Computed values

MgZn2S2Se (Imm2); PET-OMat-S (machine-learned potential); formation energy -0.95 eV/atom
CsRbIn2Br4 (C2); LAK (remark: doubtful: it includes the strain energy of another functional's geometry); formation energy -1.59 eV/atom
BaIn₄O₈Sr (Pm); PBEsol; formation energy -2.02 eV/atom
rubidium hydrogen sulfide (Cmcm); PBEsol; formation energy -0.80 eV/atom; vs experiment: RbHS (R-3m): formation enthalpy = -62.4 kcal/mol (298 K)
ClO₃SeSm (Pnma); MACE-MPA-0 (machine-learned potential); formation energy -2.18 eV/atom
Al₅Ir₄Ta (P4/mmm); HSE06 (remark: doubtful: it includes the strain energy of another functional's geometry); formation energy -1.00 eV/atom
AsCs₂K₂Mg₄Sb₃ (I4mm); r2SCAN; formation energy -0.75 eV/atom
Cs₃La₃STe₅ (Cm); r2SCAN; formation energy -1.83 eV/atom
MoRh₈Ta (Cmmm); AM05 (remark: doubtful: it includes the strain energy of another functional's geometry); formation energy -0.13 eV/atom
Mo₄TaW₅ (P4/mmm); PBEsol; formation energy -0.04 eV/atom
CoGaGeRu (F-43m); r²SCAN+rVV10; formation energy -0.16 eV/atom
iridium diboride (Pmmn); MS-PBEl; formation energy -0.04 eV/atom
MgCoAs (Pnma); PBEsol; formation energy -0.43 eV/atom
ordered Ge₃.₅Si₁.₅C₃ (Cm); r2SCAN; formation energy 0.53 eV/atom
MgRhZr₂ (P4mm); PET-OMAD-S (machine-learned potential); formation energy -0.38 eV/atom
AgPd₄Sn (C2/m); r2SCAN; formation energy -0.32 eV/atom